We ran LAK on r²SCAN geometries on an O atom (bonded to 1 In and 2 Ga; 3.55 Å from the defect) at interstitial H (charge +1; as a hydroxyl; nearest metals Ga at 2.3 Å, Ga at 2.5 Å, Ga at 2.7 Å, In at 2.9 Å and In at 3.1 Å) in a-In-Ga-O (cation ratio In:Ga = 1:5) (remark: such values missed their lab check; a learned potential made the glass) and found that its quadrupole coupling C_Q of ¹⁷O is 4.12 MHz. We ran r²SCAN with semicore states on an O atom (bonded to 1 In, 2 Ga and 1 Zn at 1.84 to 2.19 Å) in amorphous mixed oxide of indium, gallium and zinc in the atomic proportions 1:3:6 (defect-free, melt-quenched sample 6) (remark: such values missed their lab check; a learned potential made the glass) and found that its quadrupole coupling C_Q of ¹⁷O is 2.78 MHz. When an O atom (bonded to 2 Ga and 1 Zn at 1.84 to 1.90 Å) in a-Ga-Zn-O (cation ratio Ga:Zn = 2:1) (defect-free, melt-quenched sample 7) is calculated with r²SCAN with semicore states (remark: such values missed their lab check; a learned potential made the glass), the quadrupole coupling C_Q of ¹⁷O is 5.40 MHz. When an O atom (bonded to 3 In and 1 Ga at 1.95 to 2.56 Å) in amorphous mixed oxide of indium, gallium and zinc in the atomic proportions 3:2:1 (defect-free, melt-quenched sample 5) is calculated with LAK on r²SCAN geometries (remark: such values missed their lab check; a learned potential made the glass), the quadrupole coupling C_Q of ¹⁷O is -1.90 MHz. We ran LAK on r²SCAN geometries on an O atom (bonded to 2 Ga and 1 Zn at 1.82 to 1.95 Å) in amorphous Ga-Zn oxide (Ga:Zn = 1:1) (defect-free, quenched sample 3) (remark: such values missed their lab check; a learned potential made the glass) and found that its quadrupole coupling C_Q of ¹⁷O is 3.70 MHz. We ran LAK on r²SCAN geometries on an O atom (bonded to 2 Ga; 2.71 Å from the defect) at an O vacancy (charge 0; the missing O was bonded to 3 Ga; nearest metals Ga at 1.4 Å, Ga at 1.6 Å, Ga at 2.0 Å, Ga at 2.8 Å and Zn at 3.1 Å) in a-Ga-Zn-O (cation ratio Ga:Zn = 5:1) (remark: such values missed their lab check; a learned potential made the glass; the sign means little, as η is near 1) and found that its quadrupole coupling C_Q of ¹⁷O is -3.96 MHz. When an O atom (bonded to 2 Ga and 1 Zn; 3.33 Å from the defect) at interstitial H (charge +1; as a hydroxyl; nearest metals Ga at 2.5 Å, Ga at 2.6 Å, Ga at 2.6 Å, Zn at 2.7 Å and In at 2.8 Å) in amorphous mixed oxide of indium, gallium and zinc in the atomic proportions 2:3:1 is calculated with DFT-r2SCAN (remark: such values missed their lab check; a learned potential made the glass), the quadrupole coupling C_Q of ¹⁷O is 6.16 MHz and the field-gradient asymmetry η is 0.26. When an O atom (bonded to 1 In and 3 Ga at 1.93 to 2.15 Å) in a-In-Ga-O (cation ratio In:Ga = 1:2) (defect-free, melt-quenched sample 4) is calculated with r²SCAN with semicore states (remark: such values missed their lab check; a learned potential made the glass), the quadrupole coupling C_Q of ¹⁷O is 1.69 MHz. We ran DFT-r2SCAN on an O atom (bonded to 4 Zn; 2.97 Å from the defect) at interstitial H (charge -1; as a hydroxyl; nearest metals Zn at 2.5 Å, Zn at 2.5 Å, Zn at 2.5 Å, Zn at 2.8 Å and Ga at 3.2 Å) in amorphous In-Ga-Zn oxide (In:Ga:Zn = 1:1:4) (remark: such values missed their lab check; a learned potential made the glass; it may ionize in a larger cell; metals trap two of the electrons, and in HSE06 such forms are almost never as stable as charge +1) and found that its quadrupole coupling C_Q of ¹⁷O is 3.53 MHz and its field-gradient asymmetry η is 0.76. We ran DFT-r2SCAN on an O atom (bonded to 3 Ga; 3.50 Å from the defect) at an O vacancy (charge +2; the missing O was bonded to 3 Ga; nearest metals Ga at 1.8 Å, Ga at 2.1 Å, Ga at 2.4 Å, Ga at 2.8 Å and Ga at 3.3 Å) in amorphous Ga2O3 (remark: such values missed their lab check; a learned potential made the glass; the structure isn't a minimum in HSE06; includes a lasting rearrangement of the glass) and found that its quadrupole coupling C_Q of ¹⁷O is 5.78 MHz and its field-gradient asymmetry η is 0.73. When an O atom (bonded to 2 In and 1 Ga; 3.36 Å from the defect) at an O vacancy (charge 0; the missing O was bonded to 2 Ga and 1 Zn; nearest metals Ga at 1.3 Å, Zn at 1.9 Å, Ga at 2.7 Å, Zn at 2.8 Å and In at 3.4 Å) in amorphous mixed oxide of indium, gallium and zinc in the atomic proportions 2:1:2 is calculated with HSE06 on r²SCAN geometries (remark: such values missed their lab check; a learned potential made the glass; includes a lasting rearrangement of the glass), the quadrupole coupling C_Q of ¹⁷O is 7.02 MHz. When an O atom (bonded to 4 In; 2.90 Å from the defect) at an O vacancy holding two H (charge 0; as two H on metals; the missing O was bonded to 4 In; nearest metals In at 1.9 Å, In at 2.1 Å, In at 2.4 Å, In at 2.6 Å and In at 3.4 Å) in a-In-Zn-O (cation ratio In:Zn = 2:1) is calculated with DFT-r2SCAN (remark: such values missed their lab check; a learned potential made the glass), the quadrupole coupling C_Q of ¹⁷O is -2.78 MHz and the field-gradient asymmetry η is 0.79. When an O atom (bonded to 3 In; to 4 In without the defect; 3.29 Å from the defect) at interstitial H (charge -1; as H on metal; nearest metals Ga at 1.6 Å, In at 2.4 Å, In at 3.1 Å, In at 3.3 Å and Ga at 3.6 Å) in amorphous In-Ga oxide (In:Ga = 3:1) is calculated with HSE06 on r²SCAN geometries (remark: such values missed their lab check; a learned potential made the glass; usually not the lowest form at this charge; includes a lasting rearrangement of the glass), the quadrupole coupling C_Q of ¹⁷O is 1.99 MHz. When an O atom (bonded to 1 In, 1 Ga and 1 Zn; 2.99 Å from the defect) at interstitial H (charge +1; as a hydroxyl; nearest metals Ga at 2.4 Å, Zn at 2.5 Å, Ga at 3.1 Å, Ga at 3.2 Å and Ga at 3.3 Å) in amorphous In-Ga-Zn oxide (In:Ga:Zn = 1:4:1) is calculated with HSE06 on r²SCAN geometries (remark: such values missed their lab check; a learned potential made the glass; includes a lasting rearrangement of the glass), the quadrupole coupling C_Q of ¹⁷O is 4.41 MHz. When an O atom (bonded to 3 In; 2.93 Å from the defect) at an O vacancy with one H 4.0 Å away (charge -1; as H on metal; the missing O was bonded to 1 In, 1 Ga and 1 Zn; the metals nearest to the vacant site are Ga at 1.4 Å, In at 1.7 Å, Zn at 2.2 Å, Zn at 3.3 Å and In at 3.5 Å) in a-InGaZnO4 is calculated with HSE06 on r²SCAN geometries (remark: such values missed their lab check; a learned potential made the glass; metals trap two of the electrons, and in HSE06 such forms are almost never as stable as charge +1), the quadrupole coupling C_Q of ¹⁷O is 6.89 MHz. When an O atom (neighbours Zn at 1.88 Å (which has 3 O), Zn at 1.88 Å (3 O), Zn at 1.99 Å (3 O), In at 2.28 Å (5 O); 2.93 Å from the defect) at an O vacancy holding one H (charge +1; as H on metal; the missing O was bonded to 1 Ga and 2 Zn; nearest metals Ga at 1.9 Å, Zn at 1.9 Å, Zn at 2.5 Å, Ga at 3.3 Å and Zn at 3.4 Å) in amorphous mixed oxide of indium, gallium and zinc in the atomic proportions 1:1:2 is calculated with HSE06 on r²SCAN geometries (remark: such values missed their lab check; a learned potential made the glass), the quadrupole coupling C_Q of ¹⁷O is -1.94 MHz and the field-gradient asymmetry η is 0.56.